Simulation summary

Within HSE06, a Si vacancy near the interface of SiO2 on the polar faces of 4H-SiC (model 4) (1.3 Å into the 4H-SiC from interface 2, the C face, (000-1), of 4H-SiC against SiO2, at a site bonded to 4 C) (remark: one site in one model; a metastable level; the defect moves or rebonds away from this site; includes a wider rearrangement of the stack; its rebonding leaves an atom further out short of a bond; this method missed its lab check) is found to have a transition level above valence band of 4H-SiC (0/-1) of 2.37 eV, a transition level below conduction band of 4H-SiC (0/-1) of 0.76 eV, a transition level above valence band of amorphous SiO2 (0/-1) of 4.87 eV and a transition level below conduction band of amorphous SiO2 (0/-1) of 2.60 eV.